Calculated properties

B2 MgAg [Pm-3m] was studied in PET-OMat-S (machine-learned potential), where its shear modulus (Hill average) equals 28.21 GPa, its Young's modulus (Hill average) equals 73.51 GPa, its elastic constant C11 equals 79.43 GPa, its elastic constant C12 equals 53.62 GPa, its elastic constant C44 equals 47.27 GPa and its Poisson's ratio (Hill average) equals 0.303. As measured, MgAg (Pm-3m) has a C11 of 84 GPa (B2, single crystal, 298 K), a C12 of 56 GPa (B2, single crystal, 298 K) and a C44 of 51.7 GPa (beta', single crystal, 77 K).
Within PET-OMat-S (machine-learned potential), orthorhombic VRe3P4 [#25] is found to have a shear modulus (Hill average) of 105.8 GPa, a Young's modulus (Hill average) of 274.3 GPa, a Poisson's ratio (Hill average) of 0.297, a longitudinal speed of sound in a polycrystal of 5.790 km/s, a transverse speed of sound in a polycrystal of 3.114 km/s and an elastic Debye temperature of 429.9 K.
Within MACE-MPA-0 (machine-learned potential), rhombohedral Sc2InAlO6 [#146] is found to have a shear modulus (Hill average) of 83.52 GPa, a Young's modulus (Hill average) of 215.8 GPa, an elastic constant C11 of 310.4 GPa, an elastic constant C12 of 144.1 GPa, an elastic constant C13 of 102.4 GPa and an elastic constant C33 of 256.6 GPa.
rock-salt SnSe [Fm-3m] was studied in r2SCAN meta-GGA, where its shear modulus (Hill average) equals 31.98 GPa, its Young's modulus (Hill average) equals 80.04 GPa, its elastic constant C11 equals 137.2 GPa, its elastic constant C12 equals 11.91 GPa, its elastic constant C44 equals 19.66 GPa and its Poisson's ratio (Hill average) equals 0.252. In the lab, SnSe (α, Pnma) shows a shear modulus of 16 GPa, a Young's modulus of 39 GPa and a Poisson's ratio of 0.22.